Q: What does DFT-r2SCAN give for a random substitutional alloy of Nb0.75Au0.25 (Im-3m, No. 229)?
A: The formation energy is -0.1 eV/atom.

Task: estimate the DD-RSH-CAM result for a Bi_Zn center in Bi6O15P2Zn (C2, No. 5).
Answer: transition level above valence band (+3/+1) 1.64 eV and transition level below conduction band (+3/+1) 3.34 eV

Q: What does DFT-r2SCAN give for a self-localized electron in Bi4Cu4S9 (Pnma, No. 62)?
A: The trapping energy is 0.12 eV, the level below conduction band is 0.77 eV, the distortion energy is 0.65 eV and the hopping barrier is 0.12 eV.

Task: estimate the DFT-r2SCAN result for a neutral V_Ga center in rhombohedral lanthanum gallate (R-3c, No. 167) (Ga-rich).
Answer: unrelaxed formation energy 10.45 eV and change of net moment 1 μB

Q: What does DFT-HSE06 give for a V_Pd center in LaO6PdSb (P312, No. 149) (remark: further charges may be stable)?
A: The transition level above valence band (-2/-4) is 2.09 eV and the transition level below conduction band (-2/-4) is 1.46 eV.

Task: estimate the DFT-HSE06 result for Ta migration by the interstitial mechanism in GaP (F-43m) (zinc-blende, charge +2, unpaired electrons: 3) (remark: If the spin changes on the way, to 1 unpaired electrons, the barrier in r2SCAN could be as low as 1.89 eV; If the spin changes on the way, to 1 unpaired electrons, the barrier in HSE06 could be as low as 2.06 eV).
Answer: migration barrier (in all three dimensions) 2.25 eV

Q: What does DFT-HSE06 give for the (F_O–Sr_La) defect complex in hexagonal lanthanum oxide?
A: The binding energy (positive if they attract) (F_O(+1) + Sr_La(0) → F_O–Sr_La(+1)) is 0.10 eV, the binding energy (positive if they attract) (F_O(+1) + Sr_La(-1) → F_O–Sr_La(0)) is 0.22 eV and the binding energy (positive if they attract) (F_O(-1) + Sr_La(-1) → F_O–Sr_La(-2)) is -0.03 eV.

Q: What does DFT-r2SCAN give for 2H-zinc selenide?
A: The nearest neighbours (Zn–Se) is 2.45 Å.

Q: What does DFT-r2SCAN give for Fe2Se4V (C2/m, No. 12)?
A: The nearest neighbours (Fe–Se) is 2.45 Å and the nearest neighbours (V–Se) is 2.58 Å.

Q: What does DFT-r2SCAN give for RhVZn (100) (P4/nmm, No. 129) (outermost layer a half-occupied layer of RhVZn, subsurface RhVZn)?
A: The surface energy is 2.4 J/m2.

Q: What does r2SCAN+rVV10 give for C14H18Cu2N2O14 (1-10) (P-1, No. 2) (outermost layer O (out of CO), subsurface H (out of 3 H), a half-occupied layer of H, a half-occupied layer of O, a half-occupied layer of C, a half-occupied layer of O, a half-occupied layer of H, 2 H (out of 3 H), CO, C (out of CO) and C2H2, from the bulk band edges)?
A: The ionization energy is 6.7 eV.

Task: estimate the DFT-r2SCAN result for a neutral v_Ba center in Ba2N3V (Cmce, No. 64) (at (0, 0.06, 0.15), Wyckoff 8f, μ_Ba at the Ba-rich limit).
Answer: formation energy 5.1 eV

Task: estimate the DFT-r2SCAN result for the (102) surface of LuCuAs2 (P4/nmm) (ending in CuAs over Lu).
Answer: tensile surface stress averaged over directions 0.2 N/m

Task: estimate the DD-RSH-CAM result for a P_S center in Ge2S3 (Pnma, No. 62) (4c position, (x, y, z) = (0.03, 0.25, 0.4)).
Answer: transition level above valence band (+1/-1) 0.31 eV and transition level below conduction band (+1/-1) 0.79 eV

Q: What does r2SCAN+U give for the (110) surface of CoF2 (P42/mnm) (ending in F over Co2F2, from the bulk band edges)?
A: The electron affinity is 3.7 eV.

Task: estimate the DFT-HSE06 result for the (100) surface of La(CN2)F (Cmcm) (ending in La(CN2)F over La(CN2)F, from the bulk band edges).
Answer: electron affinity 1.5 eV